DFT results

LaLiSiS4 (No. 40), H_i / r2SCAN+rVV10, against HSE06's band edges / depth of the donor charge transition level from the CBM 1.49 eV / energy of the defect's acceptor level (E<sub>VBM</sub> = 0) 2.06 eV / distance of the deepest charge transition level from the closer band edge 1.49 eV
Cs<sub>3</sub>OCl (No. 62), N dopant on an O site / r2SCAN+rVV10, against HSE06's band edges / depth of the donor charge transition level from the CBM 1.81 eV / dopant acceptor level above the valence band maximum 2.68 eV
WSeBr (No. 216), H interstitial / r2SCAN+rVV10, against HSE06's band edges / depth of the donor charge transition level from the CBM 1.13 eV / energy of the defect's acceptor level (E<sub>VBM</sub> = 0) 0.84 eV / distance of the deepest charge transition level from the closer band edge 0.84 eV
LuAgTe2 (P-421m), interstitial H / r2SCAN+rVV10, against HSE06's band edges / depth of the donor charge transition level from the CBM 0.81 eV / acceptor level of interstitial hydrogen above the valence-band maximum 0.61 eV / distance of the deepest charge transition level from the closer band edge 0.61 eV
KTl3UO5 (Cm), N on O's site / r2SCAN, against HSE06's band edges / depth of the donor charge transition level from the CBM 2.30 eV / E<sub>A</sub> − E<sub>V</sub> of the dopant 0.73 eV / distance of the deepest charge transition level from the closer band edge 0.73 eV
SrCa<sub>2</sub>Sb<sub>2</sub> (No. 164), H interstitial / r2SCAN, against HSE06's band edges / depth of the donor charge transition level from the CBM 1.09 eV / acceptor level of interstitial hydrogen above the valence-band maximum 0.68 eV / distance of the deepest charge transition level from the closer band edge 0.68 eV
MgZnSe<sub>2</sub> (No. 33), Na dopant on a Mg site / r2SCAN+rVV10, against HSE06's band edges / depth of the donor charge transition level from the CBM 3.12 eV / energy of the defect's acceptor level (E<sub>VBM</sub> = 0) 0.73 eV / distance of the deepest charge transition level from the closer band edge 0.73 eV
NaYTe<sub>2</sub> (No. 166), Na vacancy / r2SCAN+rVV10, against HSE06's band edges / depth of the donor charge transition level from the CBM 1.85 eV
KBa<sub>3</sub>(N<sub>3</sub>)Te<sub>3</sub> (No. 10), H interstitial / r2SCAN, against HSE06's band edges / depth of the donor charge transition level from the CBM 1.21 eV / energy of the defect's acceptor level (E<sub>VBM</sub> = 0) 1.24 eV / distance of the deepest charge transition level from the closer band edge 1.21 eV
CaThTe<sub>3</sub> (No. 12), H interstitial / r2SCAN, against HSE06's band edges / depth of the donor charge transition level from the CBM 1.12 eV / energy of the defect's acceptor level (E<sub>VBM</sub> = 0) 0.94 eV / distance of the deepest charge transition level from the closer band edge 0.94 eV
LaAgTe<sub>2</sub> (No. 156), Te vacancy / r2SCAN+rVV10, against HSE06's band edges / depth of the donor charge transition level from the CBM 1.20 eV / distance of the deepest defect level from a band edge 0.69 eV
Zr<sub>6</sub>CCl<sub>12</sub> (No. 148), H interstitial / r2SCAN+rVV10, against HSE06's band edges / depth of the donor charge transition level from the CBM 0.94 eV / acceptor level of interstitial hydrogen above the valence-band maximum 0.52 eV / distance of the deepest charge transition level from the closer band edge 0.48 eV
ZnAl<sub>2</sub>S<sub>4</sub> (No. 25), P dopant on a S site / r2SCAN, against HSE06's band edges / depth of the donor charge transition level from the CBM 3.06 eV / dopant acceptor level above the valence band maximum 0.65 eV / distance of the deepest charge transition level from the closer band edge 0.65 eV
Th<sub>5</sub>O<sub>6</sub>Se<sub>4</sub> (No. 139), La dopant on a Th site / r2SCAN, against HSE06's band edges / depth of the donor charge transition level from the CBM 1.77 eV
orthorhombic InS (Pnnm), interstitial H / r2SCAN+rVV10, against HSE06's band edges / depth of the donor charge transition level from the CBM 0.31 eV / acceptor level of interstitial hydrogen above the valence-band maximum 1.49 eV / distance of the deepest charge transition level from the closer band edge 0.31 eV
SbB<sub>3</sub>O<sub>6</sub> (No. 5), Be dopant on a B site / r2SCAN, against HSE06's band edges / depth of the donor charge transition level from the CBM 5.32 eV / dopant acceptor level above the valence band maximum 1.28 eV / distance of the deepest charge transition level from the closer band edge 1.28 eV
Li<sub>2</sub>ThTe<sub>3</sub> (No. 12), H interstitial / r2SCAN+rVV10, against HSE06's band edges / depth of the donor charge transition level from the CBM 1.07 eV / acceptor level of interstitial hydrogen above the valence-band maximum 0.78 eV / distance of the deepest charge transition level from the closer band edge 0.78 eV
LiCu<sub>2</sub>I<sub>3</sub> (No. 44), H interstitial / r2SCAN+rVV10, against HSE06's band edges / depth of the donor charge transition level from the CBM 3.06 eV / acceptor level of interstitial hydrogen above the valence-band maximum 1.02 eV / distance of the deepest charge transition level from the closer band edge 1.02 eV
LuYTe<sub>3</sub> (No. 148), H interstitial / r2SCAN+rVV10, against HSE06's band edges / depth of the donor charge transition level from the CBM 0.97 eV / acceptor level of interstitial hydrogen above the valence-band maximum 0.59 eV / distance of the deepest charge transition level from the closer band edge 0.59 eV
NaCaSb (No. 216), H interstitial / r2SCAN+rVV10, against HSE06's band edges / depth of the donor charge transition level from the CBM 1.04 eV / acceptor level of interstitial hydrogen above the valence-band maximum 1.16 eV / distance of the deepest charge transition level from the closer band edge 1.04 eV
RbI3 (Pnma), interstitial H / r2SCAN+rVV10, against HSE06's band edges / depth of the donor charge transition level from the CBM 1.46 eV / acceptor level of interstitial hydrogen above the valence-band maximum 1.48 eV / distance of the deepest charge transition level from the closer band edge 1.12 eV
Al<sub>2</sub>TeO<sub>6</sub> (No. 136), Mg dopant on an Al site / r2SCAN+rVV10, against HSE06's band edges / depth of the donor charge transition level from the CBM 4.28 eV / energy of the defect's acceptor level (E<sub>VBM</sub> = 0) 0.76 eV / distance of the deepest charge transition level from the closer band edge 0.76 eV
Cs<sub>3</sub>Sb<sub>2</sub>Br<sub>9</sub> (No. 164), H interstitial / r2SCAN+rVV10, against HSE06's band edges / depth of the donor charge transition level from the CBM 1.41 eV / acceptor level of interstitial hydrogen above the valence-band maximum 0.98 eV / distance of the deepest charge transition level from the closer band edge 0.98 eV
Ba<sub>2</sub>YGaTe<sub>5</sub> (No. 36), H interstitial / r2SCAN+rVV10, against HSE06's band edges / depth of the donor charge transition level from the CBM 0.10 eV / energy of the defect's acceptor level (E<sub>VBM</sub> = 0) 0.99 eV / distance of the deepest charge transition level from the closer band edge 0.10 eV